| Compound | Case | Theory | Remark | Result |
|---|---|---|---|---|
| hydroxyl-covered β-Ga₂O₃(010) slab with 5.8 terminal and 5.8 bridging OH per nm² of surface | Cl atom (in Cl3Ti; bonded to Ti; one of 2 alike) of the adsorbed product of the step O-H* + TiCl4 → O-TiCl3* + HCl, at a coverage of 0.73/nm² | PBEsol ΔSCF on r2SCAN+rVV10 geometries | its lab check passed, but had no case like this; the product may have lower forms | core-level Cl 2p3/2 binding energy (from the vacuum level of the adsorbate-free surface, calibrated to one measured line) 203.54 eV |
| clean (111) facet of bixbyite-structured In₂O₃ | Cl atom (in Cl3Ti; bonded to Ti, and to In of the surface) of reacted TiCl4 (split into Cl3Ti (on In and O) and Cl (on In)), at a coverage of 0.56/nm² | PBEsol ΔSCF on r2SCAN+rVV10 geometries | its lab check passed, but had no case like this; other products may be lower | core-level Cl 2p3/2 binding energy (from the vacuum level of the adsorbate-free surface, calibrated to one measured line) 203.83 eV |
| adsorbate-free Co(0001) | Cl atom (in Cl4W; bonded to W, and to 2 Co of the surface; Cl-W 2.43 Å, Cl-surface Co 2.49 to 2.55 Å) of reacted WCl6 (split into Cl4W (on Co) and 2 × Cl (on Co)), at a coverage of 1.19/nm² | RPBE ΔSCF on r2SCAN+rVV10 geometries | its lab check passed, but had no case like this; other products may be lower | core-level Cl 2p3/2 binding energy (from the Fermi level, calibrated to one measured line) 199.10 eV |
| hydroxylated wurtzite ZnO(0001), with 5.6 bridging OH per nm² | Cl atom (bonded to Zn of the surface) of reacted SiH2Cl2 (split into ClH2Si (on O) and Cl (on Zn)), coverage 0.92 per nm² | HSE06 ΔSCF on r2SCAN+rVV10 geometries | its lab check passed, but had no case like this; the slab has an unscreened polarization field; the slab's own field lowers the top's lines by roughly 0.2 eV against the substrate's; other products may be lower | core-level Cl 2p3/2 binding energy (from the vacuum level of the adsorbate-free surface, calibrated to one measured line) 201.46 eV |
| Ge(100)-(2×1) with every dimer capped by one OH and one H, the OH groups aligned on one side of the row | Cl atom (bonded to Ge of the surface; accepting an H bond from O) of reacted Cl2 (split into Cl (on Ge) and Cl (with no bond to the surface)), at a coverage of 0.78/nm² | PBEsol ΔSCF on r2SCAN+rVV10 geometries | other products may be lower | core-level Cl 2p3/2 binding energy (from the vacuum level of the adsorbate-free surface, calibrated to one measured line) 203.36 eV |
| amorphous HfO₂ with 6.7 OH groups/nm² | Cl atom (in Cl5W; bonded to W, and to Hf of the surface) of reacted WCl6 (split into Cl5W (on Hf and O) and Cl (on Hf)), at a coverage of 0.84/nm² | r2SCAN ΔSCF on r2SCAN+rVV10 geometries | its lab check passed, but had no case like this; one small patch, and a learned potential made the glass; other products may be lower | core-level Cl 2p3/2 binding energy (from the vacuum level of the adsorbate-free surface, calibrated to one measured line) 203.85 eV |
| Al₂O₃ on arsenic-terminated (001) GaAs | added Cl atom (bonded to 1 Al at 2.32 Å; 0.2 Å into the GaAs from the interface) at an As dangling bond (backed by two Ga) with added Cl (charge 0; 0.5 Å into the GaAs from the interface) in a stack | PBEsol ΔSCF on HSE06 geometries | atoms' shifts narrowly missed their lab check; one small model of the interface; the passivant doesn't stay bonded at the defect; the defect has rebonded away from its first site | core-level Cl 2p3/2 binding energy (from the valence band maximum of GaAs, calibrated to one measured line) 198.30 eV |
| hydroxylated monoclinic ZrO2(-111), with 4.5 bridging OH per nm² | Cl atom (bonded to Al, and to Zr of the surface; accepting an H bond from O) of intact adsorbed AlCl3, coverage 0.75 per nm² | r2SCAN ΔSCF on r2SCAN+rVV10 geometries | its lab check passed, but had no case like this; a bond of the surface opens | core-level Cl 2p3/2 binding energy (from the vacuum level of the adsorbate-free surface, calibrated to one measured line) 203.87 eV |
| TiN(111) with NH adsorbed at 100% of the lattice positions that the next N atoms would occupy | Cl atom (in ClH2Si; bonded to Si; accepting 2 H bonds from N) of the adsorbed product of the step N-H* + SiH2Cl2 → N-SiH2Cl* + HCl, at a coverage of 1.08/nm² | PBEsol ΔSCF on r2SCAN+rVV10 geometries | its lab check passed, but had no case like this; an idealized termination; the product may have lower forms; the hole is probably overscreened in this small cell | core-level Cl 2p3/2 binding energy (from the Fermi level, calibrated to one measured line) 200.26 eV |
| bare hexagonal La₂O₃(0001) surface | Cl atom (bonded to 2 La of the surface) of reacted SiH2Cl2 (split into ClH2Si (on La and O) and Cl (on La)), at a coverage of 0.83/nm² | HSE06 ΔSCF on r2SCAN+rVV10 geometries | its lab check passed, but had no case like this; other products may be lower; a little less sure, as it converged slowly | core-level Cl 2p3/2 binding energy (from the vacuum level of the adsorbate-free surface, calibrated to one measured line) 202.44 eV |
| α-quartz SiO₂(101̄0) with 7.6 vicinal silanols per nm² | Cl atom (bonded to Al) of intact adsorbed AlCl3, at a coverage of 0.76/nm² | r2SCAN ΔSCF on r2SCAN+rVV10 geometries | its lab check passed, but had no case like this | core-level Cl 2p3/2 binding energy (from the vacuum level of the adsorbate-free surface, calibrated to one measured line) 204.76 eV |
| clean diamond(100) in the symmetric-dimer (2×1) structure | Cl atom (bonded to C of the surface) of reacted BCl3 (split into BCl2 (on C) and Cl (on C)), at a coverage of 0.99/nm² | HSE06 ΔSCF on r2SCAN+rVV10 geometries | its lab check passed, but had no case like this; other products may be lower | core-level Cl 2p3/2 binding energy (from the vacuum level of the adsorbate-free surface, calibrated to one measured line) 205.17 eV |